{"formula": "single palladium adatom at a close-packed step of W(110)", "xc": "transition-state theory on PBEsol with r2SCAN+rVV10's prefactor", "remark": "the same calculation in r2SCAN+rVV10 missed its lab check on barriers", "rate per path of hopping along the step's foot (25 °C) [s⁻¹]": 2.3e+06, "rate per path of hopping along the step's foot (100 °C) [s⁻¹]": 3.5e+07, "rate per path of hopping along the step's foot (250 °C) [s⁻¹]": 8.1e+08, "rate per path of hopping along the step's foot (400 °C) [s⁻¹]": 4.6e+09}
{"formula": "the aqueous cleavage of the Sn-O bond of Sn(CH3)(OH)2-OSn(OH)2CH3 (a cluster model of a tin-oxo resist) by HCl", "case": "3 further explicit waters, etchant at 1 mol/L, its parts already together, a path on which the metal first binds the new group", "xc": "PBE0-D3(BJ)/SMD//B3LYP-D4", "remark": "this method missed its lab check; includes the metal's uptake of water; the metal may hold too few waters; forms with a further bridge, which can be much lower, were left out", "Gibbs energy of the reactant complex relative to the separated reactants (25 °C) [kJ/mol]": -31.8, "Gibbs energy of the first transition state relative to the separated reactants (Sn-Cl forms and H transfer, 25 °C) [kJ/mol]": -8.6, "Gibbs energy of the intermediate relative to the separated reactants (with the bond whole and a new group other than water on the metal, 25 °C) [kJ/mol]": -59.2, "Gibbs energy of the product complex relative to the separated reactants (25 °C) [kJ/mol]": -44.9}
{"formula": "wurtzite AlN", "sg": "P63mc", "case": "Fe on Al's site, neutral, 5 unpaired electrons", "xc": "r2SCAN + T-matrix", "remark": "not checked against measurements; leaves out scattering by the defect's spin or reorientation", "resonant phonon-scattering frequency [THz]": 5.8}
{"formula": "diamond cubic Si", "sg": "Fd-3m", "case": "Sc on Si's site, net spin 0 μB at charge +1 and 1 μB at charge 0, in a metastable form at charge 0", "xc": "DFT (r2SCAN)", "remark": "it has rearranged away from the named sites", "mass-weighted displacement ΔQ between the charge states (+1/0) [amu^½ Å]": 1.56, "largest displacement of an atom between the charge states (+1/0) [Å]": 0.18}
{"formula": "zinc-blende GaSb", "sg": "F-43m", "case": "F on Sb's site, neutral, F relaxed off the site, like an interstitial beside a vacancy", "xc": "DFT (PBEsol)", "remark": "from a small supercell, whose images affect the defect strongly; the host's gap nearly or wholly closes in this functional; sensitive to a small gap between the defect's levels", "on-site force constant of F (softest direction) [eV/Å²]": 1.1, "on-site force constant of F (intermediate direction) [eV/Å²]": 1.9, "on-site force constant of F (stiffest direction) [eV/Å²]": 4.8}
{"formula": "gas-phase reaction Zr(OMe)4(NH3) → Zr(OMe)4 + NH3", "xc": "a collision-limit estimate on ωB97M-V//PBE0-D3(BJ)", "remark": "not checked against measurements", "log10 of an upper bound on the high-pressure rate constant in s⁻¹ (200 °C)": 10.4, "log10 of an upper bound on the high-pressure rate constant in s⁻¹ (300 °C)": 11.3, "log10 of an upper bound on the high-pressure rate constant in s⁻¹ (400 °C)": 12.0}
{"formula": "substrate-free ZrO₂ film with a thickness of 8 cation layers, cut parallel to the (001) plane of the polar Pca21 crystal", "case": "polar axis c, with 2 H2O taken up on each face per 27 Å² cell, faces named by its polarization as cut", "xc": "r2SCAN+rVV10", "remark": "not checked against measurements; the film left that phase as it relaxed, and what it became depends on the search", "excess stress per face along the cell's 5.06 Å edge (positive if tensile) [N/m]": -9.43, "excess stress per face perpendicular to the cell's 5.06 Å edge (positive if tensile) [N/m]": -9.05, "magnitude of the shear excess stress per face along the cell's 5.06 Å edge [N/m]": 0.03}
{"formula": "nitrogen incorporated in place of oxygen in an amorphous oxide of In, Ga and Zn in the atomic ratio 2:1:2", "case": "at an O site originally bonded to Ga at 1.94 Å, Zn at 1.98 Å, Zn at 1.99 Å, In at 2.22 Å", "xc": "DD-PBE0", "remark": "a learned potential made the glass; not checked against measurements, and a related check on crystals missed; a single hole may be bound too weakly; one site in one model; includes a lasting rearrangement of the glass", "effective correlation energy U [eV]": -0.41}
{"formula": "β-Si3N4", "sg": "P63/m", "case": "B on Si's site next to C on N's site, charge +1, spin 1/2, on the N site with 3 Si at a mean 1.73 Å, about C1 symmetry, nucleus: B with 3 N at 1.47 to 1.50 Å, part of the defect, 2.72 Å from the atom with the most spin", "xc": "hybrid DFT (HSE06)", "remark": "in a test radical the isotropic part was over 25% off the all-electron value", "principal ¹¹B hyperfine value (smallest in size) [MHz]": 0.81, "principal ¹¹B hyperfine value (middle in size) [MHz]": -1.78, "principal ¹¹B hyperfine value (largest in size) [MHz]": -2.23, "core-polarization part of the isotropic ¹¹B hyperfine coupling [MHz]": 0.66}
{"formula": "gaseous MgCl(OiPr)", "case": "name: chloro(isopropoxo)magnesium", "xc": "ωB97X-D3(BJ)", "zero-point energy [eV]": 2.712}
{"formula": "aqueous conversion of [CeO(H2O)6]²⁺ (pentagonal bipyramidal, singlet) to [CeO(H2O)7]²⁺ (dodecahedral, singlet)", "case": "balanced by liquid water", "xc": "LC-ωPBE-D3(BJ)/SMD//B3LYP-D4 with no outer waters", "remark": "not checked against measurements", "standard Gibbs energy change at 25 °C [kJ/mol]": 7.8}
{"formula": "4-layer stack of InSe in AbbA BccB CbbC BaaB stacking", "case": "sites lettered from the bottom, anions in capitals", "xc": "DFT (LDA)", "remark": "not checked against measurements", "lattice constant (fixed at the lone layer's) [Å]": 3.951, "electrostatic potential step (vacuum above minus below) [mV]": -23.0, "out-of-plane 2D polarization (positive upward) [pC/m]": -0.204}
{"formula": "Cu/Cu(111), single adatom at a B-type step with alternating Cu and Mg edge atoms", "xc": "DFT (PBEsol)", "remark": "the adatom is metastable, as it's lower once it enters or rearranges the surface; the added element's arrangement is assumed", "energy at the step's foot relative to the terrace [eV]": -0.599}
{"formula": "ZnO (wurtzite), Li content 25% and Ga content 25% of cation sites", "case": "stress-free, one quasi-random Zn24Li12Ga12O48 cell", "xc": "r2SCAN+rVV10", "effective coordination number of O": 3.8, "mean bond length of O [Å]": 1.925}
{"formula": "polar o-Hf₀.₅Zr₀.₅O₂ co-doped on the cation sublattice with Y (3.12%) and Ta (3.12%)", "case": "stress-free, one quasi-random Hf15Zr15YTaO64 cell, single domain, axis 1 the long one and 3 along the polarization as counted from fluorite", "xc": "DFT (LDA)", "remark": "not checked against measurements", "elastic constant C11 [GPa]": 410, "elastic constant C22 [GPa]": 403, "elastic constant C33 [GPa]": 382, "elastic constant C23 [GPa]": 136, "elastic constant C13 [GPa]": 130, "elastic constant C12 [GPa]": 168}
{"formula": "Ti-alloyed polar Pca2₁ ZrO₂ with Ti on 25% of cation sites", "case": "stress-free, one quasi-random Zr24Ti8O64 cell", "xc": "r2SCAN+rVV10", "mean Bader charge of Ti [e]": 2.35, "mean Bader charge of Zr [e]": 2.69, "mean Bader charge of O [e]": -1.30}
{"formula": "amorphous In-Ga-Zn oxide (In:Ga:Zn = 1:2:1)", "case": "O atom (bonded to 1 In, 1 Ga and 1 Zn; 3.82 Å from the defect) at interstitial H (charge +1; as a hydroxyl; nearest metals Zn at 2.4 Å, Zn at 2.5 Å, Zn at 2.7 Å, Ga at 3.1 Å and Ga at 3.1 Å)", "xc": "DFT (r2SCAN)", "remark": "such values missed their lab check; a learned potential made the glass", "quadrupole coupling C_Q of ¹⁷O [MHz]": 4.67, "field-gradient asymmetry η": 0.64}
{"formula": "gas-phase dissociation MoOCl(NMe2)⁻ → MoOCl⁻ + NMe2", "xc": "ωB97M-V//ωB97X-D3(BJ)", "remark": "not checked against measurements; a ground state's spin is unsure", "dissociation energy at 0 K [eV]": 3.23}
{"formula": "pristine RuAl(110)", "case": "O atom (bonded to Al and 2 Ru of the surface) of adsorbed atomic O, coverage 1.00 per nm²", "xc": "r2SCAN+rVV10", "bond length O-Al (to the surface) [Å]": 1.79, "bond length O-Ru (to the surface) [Å]": 2.01, "height above the adsorbate-free surface's top heavy atom [Å]": 1.1}
{"formula": "amorphous InGaZnO4 (cooled at 270 K/ps)", "case": "O atom (bonded to 1 In, 1 Ga and 1 Zn; 2.74 Å from the defect) at an O vacancy holding one H (charge -1; as H on metal; the missing O was bonded to 2 In and 1 Ga; nearest metals In at 1.8 Å, Ga at 2.1 Å, In at 2.4 Å, In at 3.5 Å and Ga at 3.5 Å)", "xc": "DFT (r2SCAN)", "remark": "not checked against measurements; a learned potential made the glass; it may ionize in a larger cell; metals trap two of the electrons, and in HSE06 such forms are almost never as stable as charge +1; without the cell's charged background, about 0.2 eV higher per unit of positive charge; with the core hole its sign may differ", "initial-state O 1s binding-energy shift (relative to its element's mean in the defect-free film) [eV]": -0.40, "initial-state O 1s binding-energy shift (relative to the same atom without the defect) [eV]": -0.14}
{"formula": "amorphous mixed oxide of indium, gallium and zinc in the atomic proportions 1:3:2", "case": "H atom (neighbours Ga at 1.55 Å (which has 3 O); nearest O at 2.58 and 2.84 Å) at an O vacancy holding one H (charge 0; as H on metal; the missing O was bonded to 3 Ga; nearest metals Ga at 1.7 Å, Ga at 2.0 Å, Ga at 2.1 Å, Ga at 3.4 Å and Ga at 3.6 Å)", "xc": "HSE06 on r2SCAN geometries", "remark": "a learned potential made the glass; this form is never the stable one in HSE06", "net s spin on the atom (in its PAW sphere) [electrons]": 0.015}
{"formula": "gamma′-AlCu₃", "case": "r2SCAN structure, axes a < c < b", "xc": "r2SCAN + Boltzmann transport with a constant mean free path", "remark": "this method missed its lab check", "apparent carrier density from the size of the mean Hall coefficient at 295 K [×10²² cm⁻³]": 13.0, "Hall mobility at 295 K per nm of mean free path [cm²/(V s)]": 0.626}
{"formula": "a free neutral Ta atom", "case": "lowest spin-unrestricted state found", "xc": "scalar-relativistic r2SCAN", "remark": "lacks spin-orbit coupling, which matters here", "net number of unpaired spins": 3}
{"formula": "HfNCl3 adsorbed on Hf/N-terminated HfN(100)", "xc": "optB88-vdW//rev-vdW-DF2", "remark": "the same calculation in rev-vdW-DF2 missed its lab check", "formation energy (against Hf(s), HCl(g), NH3(g) and H2(g)) [eV]": -8.85}
{"formula": "gas-phase reaction Si(NHMe)(OMe)3 → Si(OMe)3 + NHMe", "xc": "a collision-limit estimate on ωB97M-V//PBE0-D3(BJ)", "remark": "not checked against measurements", "log10 of an upper bound on the high-pressure rate constant in s⁻¹ (200 °C)": -31.4, "log10 of an upper bound on the high-pressure rate constant in s⁻¹ (300 °C)": -22.6, "log10 of an upper bound on the high-pressure rate constant in s⁻¹ (400 °C)": -16.4}
{"formula": "H-covered 4H-SiC(000-1)", "case": "neutral P atom on C's site, 0.98 nm² cell", "xc": "HSE06-D3(BJ)//r2SCAN+rVV10", "remark": "a state is metallic, and so sensitive to the k-mesh; its electronic state is in doubt; its k-points omit Γ, so the gap may be too wide", "calculated gap of the thin slab with its surface states (with P in the third atomic layer) [eV]": 0.00, "calculated gap of the thin slab with its surface states (with P in the fifth atomic layer) [eV]": 0.00}
{"formula": "the reaction Al(CH2CHCH2)(CH3)2* → Al(CH3)2* + CH2CHCH2* on Al/Ir-terminated IrAl(110)", "xc": "rev-vdW-DF2", "remark": "this method puts whole depositions too far uphill", "reaction energy (each species adsorbed separately) [eV]": -0.34}
{"formula": "Al₀.₆₇Sc₀.₃₃N (wurtzite), Zn content 4.17% and Ti content 4.17% of cation sites", "case": "stress-free, one quasi-random Al28Sc16Ti2Zn2N48 cell", "xc": "DFT (LDA)", "remark": "the same calculation in r2SCAN+rVV10 missed its lab check", "optical permittivity perpendicular to c": 5.64, "optical permittivity along c": 6.06}
{"formula": "substitutional N on the O site in amorphous Ga-Zn-O (Ga:Zn = 1:5)", "case": "at an O site originally bonded to Ga at 1.84 Å, Zn at 1.96 Å, Zn at 2.06 Å, Zn at 2.15 Å", "xc": "DFT (r2SCAN)", "remark": "a learned potential made the glass; not checked against measurements, and a related check on crystals missed; a single hole may be bound too weakly; one site in one model", "transition level below conduction band (+1/0) [eV]": 1.33, "transition level below conduction band (0/-1) [eV]": 1.08, "transition level above valence band (+1/0) [eV]": 0.00, "transition level above valence band (0/-1) [eV]": 0.25}
{"formula": "Ge", "sg": "Fd-3m", "case": "in tension along [100], other stresses relaxed", "xc": "DFT (r2SCAN)", "volume change (at 1% tensile strain) [%]": 0.5, "volume change (at 2.5% tensile strain) [%]": 1.3, "volume change (at 5% tensile strain) [%]": 2.6, "volume change (at 7.5% tensile strain) [%]": 4.2, "volume change (at 10% tensile strain) [%]": 5.8, "volume change (at 12.5% tensile strain) [%]": 7.5}
{"formula": "polar orthorhombic (Pca21) ZrO2 with Ce on 9.38% of the cation sites", "case": "stress-free, one quasi-random Zr29Ce3O64 cell", "xc": "r2SCAN+rVV10", "remark": "not checked against measurements", "mean optical permittivity": 5.24}
{"formula": "B19 IrMo", "case": "r2SCAN structure, axes b < a < c", "xc": "PBEsol + Boltzmann transport with a constant mean free path", "remark": "the same calculation in r2SCAN missed its lab check", "ordinary weak-field Hall coefficient at 295 K (negative if electron-like) (field along a) [×10⁻¹⁰ m³/C]": 1.84, "ordinary weak-field Hall coefficient at 295 K (negative if electron-like) (field along b) [×10⁻¹⁰ m³/C]": 1.68, "ordinary weak-field Hall coefficient at 295 K (negative if electron-like) (field along c) [×10⁻¹⁰ m³/C]": 0.683, "ordinary weak-field Hall coefficient at 295 K (negative if electron-like) (averaged over directions) [×10⁻¹⁰ m³/C]": 1.40}